First-principles data

## orthorhombic Rb4AlInGa4 (Imm2, orthorhombic)
r2SCAN results
energy of mixing from Rb4Al5In and Rb4InGa5 in the Imm2 structure: -12.90 meV/atom

## orthorhombic Rb4Al3InGa2 (Imm2, orthorhombic)
HSE06 results
energy of mixing from Rb4Al5In and Rb4InGa5 in the Imm2 structure: -19.27 meV/atom